## tetragonal Cd1 Li1 Na1 O4 Ti1 (I-4)
PBEsol results
remark: doubtful: the cell and its end members may not have kept one structure
formation energy referenced to the I-4 phases of Na$_{2}$CdTiO$_{4}$ and Li$_{2}$CdTiO$_{4}$: -1.486 meV atom⁻¹